First-principles data

PaCs₂F₇ [C2/c, monoclinic], (10-1) slab, F-terminated, with Cs beneath by r²SCAN => outward shift δz of outer F atoms with respect to mid-slab -0.10 angstrom
Sr₃Li₄Si₂N₆ [C2/m, monoclinic], (110) slab, terminated by a half layer of Sr, with N beneath by r²SCAN => outward shift δz of outer Sr atoms with respect to mid-slab -0.26 angstrom
L11 CuPt, (01-12) slab, CuPt-terminated, with CuPt beneath by r²SCAN => outward shift δz of outer Cu atoms with respect to mid-slab -0.03 angstrom, outward shift δz of outer Pt atoms with respect to mid-slab -0.02 angstrom
α-AgSbS₂ [C2/c, monoclinic], (101) slab, terminated by a half layer of Ag, with S beneath by r²SCAN => outward shift δz of outer Ag atoms with respect to mid-slab -0.99 angstrom
Pt₂Y₃Si₂ [Cmcm, orthorhombic], (010) slab, terminated by 2 Y (out of Y₂Pt), with Pt (out of Y₂Pt) and 2 Si beneath by r²SCAN => outward shift δz of outer Y atoms with respect to mid-slab -0.28 angstrom
Co₆Ca₂P₅ [I4/mmm, tetragonal], (101) slab, Co-terminated, with P, P, Co and Ca beneath by r²SCAN => outward shift δz of outer Co atoms with respect to mid-slab -0.14 angstrom
W6PCl17 [C2], (100) surface, ending in Cl over 3 Cl by r²SCAN+U+rVV10 => outward shift δz of outer Cl atoms with respect to mid-slab -0.01 angstrom
CuBaAs [P6₃/mmc, hexagonal], (10-10) slab, terminated by a half layer of Ba, with CuAs beneath by r²SCAN+rVV10 => outward shift δz of outer Ba atoms with respect to mid-slab -0.11 angstrom
C₉H₁₀CeNO₁₂ [P-1, triclinic], (100) slab, H-terminated, with O (out of HO), H (out of HO) and 2 O beneath by r²SCAN+rVV10 => outward shift δz of outer H atoms with respect to mid-slab -0.22 angstrom
Au₂YSi₂ [I4/mmm, tetragonal], (001) slab, terminated by a half layer of Au, with Si beneath by r²SCAN => outward shift δz of outer Au atoms with respect to mid-slab -0.56 angstrom
CrRbI₃ [C2/c, monoclinic], (100) slab, I-terminated, with Rb beneath by r²SCAN+U+rVV10 => outward shift δz of outer I atoms with respect to mid-slab 0.04 angstrom
CHKN2 [P212121], (011) surface, ending in H over NH by r²SCAN+rVV10 => outward shift δz of outer H atoms with respect to mid-slab 0.56 angstrom
Al₉Sr₅ [R-3m, rhombohedral], (01-12) slab, Al-terminated, with Sr beneath by r²SCAN => outward shift δz of outer Al atoms with respect to mid-slab -0.32 angstrom
Zn₂P₂Se₆ [R-3, rhombohedral], (0001) slab, terminated by 3 Se, with P beneath by r²SCAN+rVV10 => outward shift δz of outer Se atoms with respect to mid-slab 0.01 angstrom
CaGeP₂O₈ [C2/m, monoclinic], (11-2) slab, O-terminated, with O beneath by r²SCAN => outward shift δz of outer O atoms with respect to mid-slab -0.18 angstrom
V2SiO4 [Pnma], (010) surface, ending in half a plane of V over O by r²SCAN+U => outward shift δz of outer V atoms with respect to mid-slab -0.38 angstrom
TaMoN [P4/nmm], (100) surface, ending in TaMoN over TaMoN by r²SCAN => outward shift δz of outer Ta atoms with respect to mid-slab -0.19 angstrom, outward shift δz of outer Mo atoms with respect to mid-slab -0.05 angstrom, outward shift δz of outer N atoms with respect to mid-slab -0.03 angstrom
TaZr₂C₂ [C2/c, monoclinic], (010) slab, Zr-terminated, with ZrC₂ beneath by r²SCAN => outward shift δz of outer Zr atoms with respect to mid-slab -0.23 angstrom
Ag₅SiO₄ [Pnnm, orthorhombic], (100) slab, terminated by 2 Ag, with Ag₂O beneath by r²SCAN => outward shift δz of outer Ag atoms with respect to mid-slab -0.41 angstrom
CaBe2Ge2-type Ir₂HoSi₂, (100) slab, Ir2HoSi2-terminated, with Ir2HoSi2 beneath by r²SCAN => outward shift δz of outer Ho atoms with respect to mid-slab -0.23 angstrom, outward shift δz of outer Si atoms with respect to mid-slab 0.06 angstrom
Ti₃Y₂Si₄ [P2₁/c, monoclinic], (100) slab, Si-terminated, with Y beneath by r²SCAN => outward shift δz of outer Si atoms with respect to mid-slab -0.13 angstrom
BaAl2Si2O8 [P-3], (0001) surface, ending in half a plane of Ba over 3 O by r²SCAN => outward shift δz of outer Ba atoms with respect to mid-slab -0.72 angstrom
Ba3Y2Cu2PtO10 [C2/m], (100) surface, ending in YO2 over O by r²SCAN => outward shift δz of outer O atoms with respect to mid-slab -0.13 angstrom, outward shift δz of outer Y atoms with respect to mid-slab -0.30 angstrom
Cr5B3 [I4/mcm], (101) surface, ending in half a plane of B over Cr, B and Cr by r²SCAN => outward shift δz of outer B atoms with respect to mid-slab -0.31 angstrom
Ga₂Nd [P6/mmm, hexagonal], (10-11) slab, Ga-terminated, with Nd beneath by r²SCAN => outward shift δz of outer Ga atoms with respect to mid-slab -0.15 angstrom
VH₂ [I4/mmm, tetragonal], (100) slab, terminated by a half layer of VH₂, with VH₂ beneath by r²SCAN => outward shift δz of outer H atoms with respect to mid-slab 0.12 angstrom, outward shift δz of outer V atoms with respect to mid-slab -0.15 angstrom
HfCrCuS₄ [Imma, orthorhombic], (011) slab, terminated by a half layer of Cr, with Cu beneath by r²SCAN => outward shift δz of outer Cr atoms with respect to mid-slab -0.46 angstrom
ZnPd₂Mg₈ [C2/m, monoclinic], (201) slab, Mg-terminated, with Mg and Mg beneath by r²SCAN => outward shift δz of outer Mg atoms with respect to mid-slab -0.28 angstrom
Ti₆ON₂ [P-31m, trigonal], (10-10) slab, terminated by a half layer of Ti₂O, with Ti₂N beneath by r²SCAN => outward shift δz of outer Ti atoms with respect to mid-slab -0.15 angstrom, outward shift δz of outer O atoms with respect to mid-slab -0.06 angstrom
LaScC [Pmmn], (012) surface, ending in LaSc over C by r²SCAN+rVV10 => outward shift δz of outer La atoms with respect to mid-slab -0.35 angstrom, outward shift δz of outer Sc atoms with respect to mid-slab -0.15 angstrom
delafossite CrCuO₂, (01-12) slab, O-terminated, with CuCr beneath by r²SCAN+U => outward shift δz of outer O atoms with respect to mid-slab -0.09 angstrom
ordered ZnTe₀.₅Se₀.₅ [Cm, monoclinic], (010) slab, Zn₂TeSe-terminated, with Zn₂TeSe beneath by r²SCAN+rVV10 => outward shift δz of outer Se atoms with respect to mid-slab 0.05 angstrom, outward shift δz of outer Te atoms with respect to mid-slab 0.30 angstrom